Simulation summary

1. low-density amorphous InGaZnO4 (5.53 g/cm³), In atom (neighbours O at 2.08, 2.10 and 2.24 Å; H at 1.68 Å; nearest metal In at 3.37 Å; 1.68 Å from the defect) at an O vacancy holding one H (charge 0; as H on metal; the missing O was bonded to 2 In and 1 Zn; nearest metals In at 1.9 Å, In at 2.3 Å, Zn at 2.4 Å, In at 3.2 Å and Zn at 3.3 Å): LAK on r2SCAN geometries (remark: a learned potential made the glass; this form is never the stable one in HSE06) net s spin on the atom (in its PAW sphere) -0.008 electrons, net p spin on the atom (in its PAW sphere) -0.001 electrons, net d spin on the atom (in its PAW sphere) 0.007 electrons